When MoCl5 adsorbed on 2×1-reconstructed Ge(100) with both atoms of each dimer terminated by one H apiece (1.28 nm² cell) is calculated with r2SCAN+rVV10 (remark: an electron probably moves on adsorption), the nearest-neighbour distance from the molecule's Mo to surface H is 1.97 Å and the largest Mo-Cl bond stretch on adsorption is 8 %.
When MoCl5 adsorbed on Si$_{0.5}$Ge$_{0.5}$(100) with OH on the Si end and H on the Ge end of each dimer, placed on alternate sides of the row (1.22 nm² cell) is calculated with r2SCAN+rVV10 (remark: one random arrangement of the alloy), the nearest-neighbour distance from the molecule's Mo to surface H is 1.96 Å, the nearest-neighbour distance from the molecule's Cl to surface H is 2.18 Å and the largest Mo-Cl bond stretch on adsorption is 5 %.